Calculated properties

Q: What does r2SCAN give for copper platinum sulfide (CuPtS$_2$) (Pmmm)?
A: The formation energy from the elements is -0.34 eV atom⁻¹.

Q: What does rev-vdW-DF2 give for ZrSe5 (Cmcm)?
A: The formation energy from the elements is -0.71 eV atom⁻¹.

Task: estimate the r2SCAN+rVV10 result for thorium tritelluride (ThTe$_3$) (P2$_1$/m).
Answer: formation energy from the elements -1.14 eV atom⁻¹

Task: estimate the r2SCAN result for titanium tantalum carbide (TiTa$_4$C$_5$) (R-3m).
Answer: formation energy from the elements -0.77 eV atom⁻¹

Q: What does r2SCAN+U give for potassium lithium manganese oxide (K$_2$Li$_3$MnO$_4$) (P-1)?
A: The formation energy from the elements is -1.88 eV atom⁻¹.

Task: estimate the r2SCAN+rVV10 result for Mg2Ga2Se5 (P-3m1).
Answer: formation energy from the elements -1.04 eV atom⁻¹

Q: What does HSE06 give for Li$_6$O$_2$Te (Fmmm) (no spin)?
A: The formation energy from the elements is -1.55 eV atom⁻¹.

Task: estimate the r2SCAN+rVV10 result for potassium cadmium fluoride (KCdF$_3$) (Pnma).
Answer: formation energy from the elements -2.72 eV atom⁻¹

Task: estimate the r2SCAN result for hafnium niobium rhenium boride (HfNb$_3$Re$_2$B$_4$) (Amm2).
Answer: formation energy from the elements -0.77 eV atom⁻¹

Q: What does r2SCAN give for Cu3Hg2Al2 (I4/mmm)?
A: The formation energy from the elements is 0.00 eV atom⁻¹.

Task: estimate the r2SCAN result for barium tantalum oxide (Ba$_7$Ta$_8$O$_{24}$) (Pm-3m).
Answer: formation energy from the elements -3.18 eV atom⁻¹

Q: What does r2SCAN give for CaSi$_4$O$_9$ (C2/m)?
A: The formation energy from the elements is -3.04 eV atom⁻¹.

Task: estimate the r2SCAN+U result for CaTi3O5 (P21/m).
Answer: formation energy from the elements -3.09 eV atom⁻¹

Task: estimate the r2SCANh result for Ba$_{24}$N$_8$BrF$_{23}$ (P1).
Answer: formation energy from the elements -2.84 eV atom⁻¹

Task: estimate the r2SCAN result for Cu$_3$VTe$_3$Se (R3m).
Answer: formation energy from the elements -0.37 eV atom⁻¹

Q: What does r2SCAN give for SmAl₄C₃N (#164)?
A: The formation energy from the elements is -0.58 eV atom⁻¹.

Task: estimate the r2SCAN result for NaBa$_4$Lu$_3$H$_6$O$_6$ (Cmmm).
Answer: formation energy from the elements -2.12 eV atom⁻¹

Q: What does r2SCAN give for intermetallic Ir$_4$ZnAl$_3$ (Pmmm)?
A: The formation energy from the elements is -0.88 eV atom⁻¹.

Task: estimate the r2SCAN result for Ca2Ta2C3 (C2/m).
Answer: formation energy from the elements -0.31 eV atom⁻¹

Task: estimate the r2SCAN result for Ta$_2$Os$_5$GeB$_2$ (P4/mbm).
Answer: formation energy from the elements -0.40 eV atom⁻¹

Q: What does r2SCAN give for yttrium cobalt boride (YCo$_3$B$_2$) (P6/mmm)?
A: The formation energy from the elements is -0.40 eV atom⁻¹.

Q: What does r2SCAN+rVV10 give for CuZn$_{37}$PtInTe$_{40}$ (Pm)?
A: The formation energy from the elements is -0.49 eV atom⁻¹.

Task: estimate the r2SCANh result for LiNbO3-type ZnSnO3 (R3c).
Answer: formation energy from the elements -1.75 eV atom⁻¹

Q: What does r2SCAN give for zirconium carbide (Zr$_4$C$_3$) (I4$_1$32)?
A: The formation energy from the elements is -0.93 eV atom⁻¹.